| formula | symmetry | case | method | computed minimum direct energy gap [eV] |
|---|---|---|---|---|
| monoclinic InAl₂N₃ | #8 | +2.4% biaxial strain in the (010) plane, other dimensions held | PBE0@PBE | 3.143 |